With ωB97M-V with measured sublimation enthalpies and rev-vdW-DF2's formation energy of the solid, we obtain for the reaction 2 Ni(Me-amd)2(g) + SiH3CH3(g) → Ni2Si(s) + 4 CH3NC(CH3)NCH2(g) + 7/2 H2(g) + CH3(g) (Me-amd: N,N'-dimethylacetamidinate) (remark: this method missed its lab check) a reaction enthalpy at 298 K of 3.08 eV.
Calculations on W(CO)6(g) + 6 CH3OH(g) → W(s) + 12 HCHO(g) with ωB97M-V with measured sublimation enthalpies (remark: this method missed its lab check) yield a reaction enthalpy at 298 K of 8.13 eV.
Calculations on the net reaction MoF6 (gas) + 7/2 SiH2I2 (gas) ⟶ MoSi2 (solid) + 3/2 SiF4 (gas) + 7 HI (gas) with ωB97M-V with measured sublimation enthalpies and rev-vdW-DF2's formation energy of the solid (remark: this method missed its lab check) yield a reaction enthalpy at 298 K of -5.95 eV.
Calculations on the reaction 2 Ni(EtCp)2(g) + 3 Al(CH3)3(g) → Ni2Al3(s) + 4 cyclo[C(CHCH3)CHCHCHCH](g) + 5/4 C2H4(g) + 13/2 CH4(g) with ωB97M-V with measured sublimation enthalpies and rev-vdW-DF2's formation energy of the solid (remark: this method missed its lab check) yield a reaction enthalpy at 298 K of -2.21 eV.
With ωB97M-V with measured sublimation enthalpies, we obtain for the reaction CoCp(CO)2(g) + 5 NH3(g) → Co(s) + 5 HCN(g) + 2 CO(g) + 15/2 H2(g) (remark: this method missed its lab check) a reaction enthalpy at 298 K of 8.38 eV.
Calculations on the reaction 5 MoOCl4(g) + 13/2 Si2H6(g) → Mo5Si3(s) + 5 SiCl4(g) + 5 SiO(g) + 39/2 H2(g) with CCSD(T) with measured sublimation enthalpies and rev-vdW-DF2's formation energy of the solid yield a reaction enthalpy at 298 K of -18.83 eV.
Calculations on the reaction NiCp2(g) + 5 H2(g) → Ni(s) + 5 C2H4(g) with CCSD(T) with measured sublimation enthalpies yield a reaction enthalpy at 298 K of -0.27 eV.
Calculations on the reaction Cu(hfac)(cod)(g) + 1/2 CH3CH2OH(g) → Cu(s) + Hhfac(g) + cod(g) + 1/2 CH3CHO(g) (Hhfac: hexafluoroacetylacetone (enol), cod: 1,5-cyclooctadiene, hfac: hexafluoroacetylacetonate) with ωB97M-V with measured sublimation enthalpies (remark: this method missed its lab check) yield a reaction enthalpy at 298 K of 0.42 eV.
With CCSD(T) with measured sublimation enthalpies and rev-vdW-DF2's formation energy of the solid, we obtain for the reaction Ru(EtCp)2(g) + Al(C2H5)3(g) → RuAl(s) + 7/2 CH3CCH(g) + 19/4 C2H4(g) a reaction enthalpy at 298 K of 7.70 eV.
With CCSD(T) with measured sublimation enthalpies, we obtain for the reaction Ir(hfac)(CO)2(g) + 9/7 (CH3)3CNH2(g) → Ir(s) + 24/7 C2H2(g) + 9/7 HCN(g) + 4 CO(g) + 1/2 H2(g) + 6 HF(g) (hfac: hexafluoroacetylacetonate) a reaction enthalpy at 298 K of 9.52 eV.
With ωB97M(2) with measured sublimation enthalpies and rev-vdW-DF2's formation energy of the solid, we obtain for the reaction 1/2 [Cu(iPr-amd)]2(g) + 7/2 [AlH(CH3)2]2(g) → CuAl2(s) + Al(iPr-amd)(CH3)2(g) + 4 Al(CH3)3(g) + 7/2 H2(g) (iPr-amd: N,N'-diisopropylacetamidinate) (remark: the same calculation in ωB97M-V missed its lab check) a reaction enthalpy at 298 K of 0.05 eV.
Calculations on the reaction Ti(N(CH3)2)4(g) + SiH3CH3(g) → TiSi(s) + 4 CH3NCH2(g) + 3 H2(g) + CH4(g) with CCSD(T) with measured sublimation enthalpies and rev-vdW-DF2's formation energy of the solid yield a reaction enthalpy at 298 K of 3.94 eV.
With CCSD(T) with measured sublimation enthalpies, we obtain for the reaction Pt(CH2CHCH2)2(g) + O3(g) → Pt(s) + 2 CH2CCH2(g) + O2(g) + H2O(g) a reaction enthalpy at 298 K of -2.47 eV.
Calculations on the reaction 3 RhF6(g) + 17/6 Si3H8(g) → Rh3Si4(s) + 9/2 SiF4(g) + 34/3 H2(g) with CCSD(T) with measured sublimation enthalpies and rev-vdW-DF2's formation energy of the solid yield a reaction enthalpy at 298 K of -63.60 eV.
Calculations on the reaction 5 Ti(CH3)Cl3(g) + 54 SiH2I2(g) → Ti5Si3(s) + 36 SiHI3(g) + 15 SiH3Cl(g) + 11 H2(g) + 5 CH4(g) with ωB97M-V with measured sublimation enthalpies and rev-vdW-DF2's formation energy of the solid (remark: this method missed its lab check) yield a reaction enthalpy at 298 K of -7.16 eV.
With CCSD(T) with measured sublimation enthalpies and rev-vdW-DF2's formation energy of the solid, we obtain for the reaction Sc(MeCp)3(g) + SiHCl3(g) → ScSi(s) + 3 cyclo[C(CH2)CHCHCHCH](g) + 1/2 H2(g) + 3 HCl(g) a reaction enthalpy at 298 K of 7.65 eV.
With CCSD(T) with measured sublimation enthalpies, we obtain for the reaction RhCp(CO)2(g) + 1/2 CH3OH(g) → Rh(s) + CpH(g) + 1/2 HCHO(g) + 2 CO(g) a reaction enthalpy at 298 K of 1.21 eV.
With CCSD(T) with measured sublimation enthalpies, we obtain for the reaction Ru(Me-amd)2(CO)2(g) → Ru(s) + 2 CH3CHNCH3(g) + CH2NH(g) + HCN(g) + 2 CO(g) (Me-amd: N,N'-dimethylacetamidinate) a reaction enthalpy at 298 K of 3.39 eV.
With CCSD(T) with measured sublimation enthalpies and rev-vdW-DF2's formation energy of the solid, we obtain for the reaction 3 [AlH(CH3)2]2(g) + 1/2 [ScI3]2(g) → Al3Sc(s) + 3 AlI(g) + 3 H2(g) + 12 CH3(g) a reaction enthalpy at 298 K of 27.01 eV.
Calculations on 3 MoBr4 + 13 SiCl4 + 8 H2 → Mo3Si + 12 SiBrCl3 + 16 HCl (Mo3Si solid, all other species gaseous) with ωB97M-V with measured sublimation enthalpies and rev-vdW-DF2's formation energy of the solid (remark: this method missed its lab check) yield a reaction enthalpy at 298 K of 1.67 eV.